First-principles data

GaN (gallium(III) nitride), N_i-P_N, charge +1, C1 symmetry, local vibrational mode: the 2nd highest of 6 found about its light atoms | HSE06 at r2SCAN's lattice (remark: may lie within the host's longitudinal optical band) | harmonic wavenumber: 761 cm⁻¹
amorphous Ga-Zn-O with Ga:Zn = 1:1, O atom (bonded to 2 Ga and 1 Zn; 3.06 Å from the defect) at an O vacancy with one H 2.2 Å away (charge -1; as H on metal; the missing O was bonded to 1 Ga and 3 Zn; the metals nearest to the vacant site are Ga at 1.5 Å, Zn at 1.7 Å, Zn at 1.8 Å, Zn at 2.0 Å and Ga at 3.3 Å) | r2SCAN meta-GGA (remark: not checked against measurements; a learned potential made the glass; metals trap two of the electrons; without the cell's charged background, about 0.2 eV higher per unit of positive charge; with the core hole its sign may differ) | initial-state ΔBE(O 1s) vs. the O mean in the defect-free film: -0.12 eV | initial-state contribution to the O 1s binding energy shift, referenced to the same atom with no defect present: -0.27 eV